{"compound": "CsNaPb2F6", "space_group": "R3", "method": "SevenNet-0 (machine-learned potential)", "formation enthalpy [eV/atom]": -2.5}
{"compound": "rhombohedral PbSiSb₂", "space_group": "R3m", "method": "rVV10", "V/N [Å^3/atom]": 36}
{"compound": "cubic BaGd", "space_group": "Pm-3m", "system": "(001) in-plane biaxial strain of -2%", "method": "r2SCAN", "calculated energy gap [eV]": 0.0}
{"compound": "cubic FeRu", "space_group": "Pm-3m", "method": "RPBE", "magnetization M [μB/atom]": 0.0}